Computed values

Cu<sub>5</sub>Si (pentacopper silicide) [#189] by isotropic Eliashberg theory in r2SCAN → T<sub>c</sub> (isotropic Migdal–Eliashberg) 0.0 K
BaZnOTe [#186] by r2SCAN meta-GGA → formation enthalpy -1.84 eV per atom
RbSm<sub>2</sub>CuS<sub>4</sub> [#63] by HSE06 hybrid DFT (remark: 4f levels left out) → calculated bandgap energy 1.94 eV
Ni2FeO4 [Fd-3m] by r2SCAN, for the best-conducting or the mean polarisation → energy ħω_pl of the lowest plasma resonance (highest-conductivity or mean polarisation) 1.12 eV
Na<sub>2</sub>HfTe<sub>3</sub>(10-1) surface [#12] by r2SCAN meta-GGA → surface energy 0.25 J/m²
ordered YSe<sub>0.8</sub>S<sub>0.2</sub> [#166] by r2SCAN+rVV10 → shear modulus G 39 GPa, modulus of elasticity 103 GPa
La<sub>3</sub>BeCrS<sub>7</sub> [#173] by r2SCAN meta-GGA → shear modulus G 32 GPa, modulus of elasticity 82 GPa
V<sub>2</sub>Ga<sub>5</sub> [#127], gap: HSE06, wavelength: 365, period: 100, width: 30, height: 150 by r2SCAN, with independent particles → film RI at 365 nm 3.24, extinction coefficient κ of the film at a wavelength of 365 nm 2.97
TlAgCdTe<sub>3</sub> [#8] by r2SCAN+rVV10 → theoretical density 6.46 g/cm3, decomposition energy (negative if stable) 58 meV per atom, cohesive energy (E<sub>coh</sub>) 2.63 eV per atom
Pr<sub>2</sub>Pd<sub>12</sub>As<sub>7</sub> [#147] by r2SCAN meta-GGA → formation enthalpy -0.68 eV per atom
Hg2Mn3O8 [C2/m] by Boltzmann equation in r2SCAN+U → κ<sub>C</sub>/(κ<sub>P</sub> + κ<sub>C</sub>) at T = 300 K (r2SCAN+U phonon BTE) 6.00 %, mean relative phonon linewidth at 300 K (BTE, r2SCAN+U) 1.50 %
PbZrO<sub>4</sub> [#13], temperature: 300 by r2SCAN meta-GGA → highest directional κ<sub>L</sub> at 300 K (r2SCAN) 10.06 W/m-K, κ<sub>L</sub> (avg., isotopically pure, 300 K, r2SCAN-BTE) 8.74 W/m-K, fractional four-phonon contribution to the inverse lifetime of heat-carrying phonons at 300 K from Boltzmann transport theory at the r2SCAN level 3.3 %, Λ<sub>50</sub> at 300 K (phonon BTE, r2SCAN) 43.8 nm, lattice thermal conductivity along the a axis at 300 K from the Boltzmann transport equation with r2SCAN 9.42 W/m-K, κ<sub>ph</sub>(300 K) parallel to b from the Peierls–Boltzmann equation at the r²SCAN level 6.74 W/m-K
langasite-type strontium niobium gallium silicate by HSE06 hybrid DFT → magnetic moment per atom 0.00 μ_B/atom
pyrochlore yttrium dititanate(111) surface by r2SCAN meta-GGA → surface energy 1.26 J/m²
Cu<sub>6</sub>TaNbS<sub>8</sub> [#115] by r2SCAN meta-GGA → maximum directional lattice thermal conductivity at 300 K from the Boltzmann transport equation with r2SCAN 4.14 W/m-K
ordered CdSe<sub>0.2</sub>S<sub>0.8</sub> [#160] by r2SCAN's bands fitted to HSE06's (with spin-orbit coupling) → E<sub>g</sub> used (HSE06+SOC) 1.60 eV
HoAl<sub>3</sub>(BO<sub>3</sub>)<sub>4</sub> (holmium aluminium borate) [#155] by HSE06 hybrid DFT → formation enthalpy -2.96 eV per atom
chalcopyrite AIS [#122] by HSE06+D3 → magnetic moment per atom 0.00 μ_B/atom
La<sub>6</sub>Rh<sub>2</sub>Ag [#162] by r2SCAN meta-GGA → mean atomic volume 35.4 Å³ per atom
orthorhombic CaTiO3 [Pnma], gap: HSE06, wavelength: 193, period: 100, width: 30, height: 150 by an index that was given by hand (remark: with an index that was given by hand) → extinction ratio of the wire grid at 193 nm 37.0 dB, wire-grid transmittance T at λ = 193 nm 27 %, film RI at 193 nm 2.35, extinction coefficient κ of the film at a wavelength of 193 nm 1.05
orthorhombic palladium diselenide [#61] by HSE06+D3 → formation enthalpy -0.37 eV per atom
YBi<sub>3</sub>S<sub>6</sub> [#11] by HSE06 hybrid DFT → calculated direct band gap 2.00 eV
ordered In<sub>1.5</sub>Ga<sub>0.5</sub>O<sub>3</sub> [#206] by HSE06 hybrid DFT → calculated bandgap energy 2.75 eV
La<sub>3</sub>GaO [#221] by r2SCAN+rVV10 → formation enthalpy -1.55 eV per atom
Zr7Te [Fm-3m] by r2SCAN meta-GGA → magnetic moment per atom 0.00 μ_B/atom
ordered ZnTe<sub>0.25</sub>S<sub>0.75</sub>(11-20) surface [#160] by r2SCAN meta-GGA → surface energy 0.31 J/m²
Ba<sub>4</sub>Te<sub>2</sub>I<sub>3</sub>(0001) surface [#164] by r2SCAN+rVV10 → surface energy 0.08 J/m²
Sr<sub>2</sub>Ge<sub>3</sub> [#63] by r2SCAN, from the Fermi surface → mean free-carrier plasma frequency ω<sub>pl</sub> 3.29 eV
Sr<sub>5</sub>Mn<sub>5</sub>O<sub>13</sub> [#83] by PBEsol+U, on the structure from r2SCAN+U, of the electrons alone, at long wavelengths → double refraction 0.172, refractive index n 2.740
Nb2SnC MAX phase [P63/mmc] by r2SCAN meta-GGA → theoretical density 8.26 g/cm3, decomposition energy (negative if stable) -32 meV per atom, cohesive energy (E<sub>coh</sub>) 6.42 eV per atom, Fermi-level density of states 0.41 per eV per atom [measured: density = 8.4 g/cm³ (theoretical density from lattice parameters)]
Cu<sub>2</sub>BeSiTe<sub>4</sub> [#82] by HSE06 hybrid DFT → calculated direct band gap 1.71 eV, calculated band gap including spin-orbit coupling 1.16 eV
ordered Sr<sub>0.5</sub>Ca<sub>0.5</sub>O<sub>2</sub> [#12] by r2SCANh → magnetic moment per atom 0.00 μ_B/atom